Simulation summary

Task: estimate the transition-state theory on ωB97M-V//r²SCAN+rVV10 result for the reaction O-[C3H9Si]* + Hf(OiPr)4 → O-Hf(OiPr)3* + [C3H9Si]OiPr (Hf(OiPr)4 = tetraisopropoxohafnium) at a full inhibitor layer of (dimethylamino)trimethylsilane (bound by SiMe3(NMe2) + H* → SiC3H9* + C2H7N; 2.8 per nm²), less one molecule per cell, on non-crystalline SiO2 with 4.1 surface OH groups per square nanometer (10 Pa gas pressure, 1.45 nm² cell) (remark: not checked against measurements; crowded by its periodic images; from a constrained structure, not a true saddle; one patch of a glass that a learned potential made; the slab has a lower form; the top may be a constrained point on the way into the layer; with estimated vibrations).
Answer: log10(k/s⁻¹) from the adsorbed state at 250 °C 6.3